Calculated properties

r2SCAN+rVV10 predicts that a surface Ge atom (bonded to H and 3 Ge; 0.4 Å below the adsorbate-free surface's top heavy atom) beside the adsorbed product of the step NH3 → NH2* + H* (NH3 dissociates at a bond to H) on clean Ge(100)-p(2×2) with buckled dimers (coverage 0.78 per nm²) (remark: the product may have lower forms) has a bond length Ge-H of 1.54 Å, a shortest bond length Ge-Ge of 2.46 Å and a longest bond length Ge-Ge of 2.54 Å.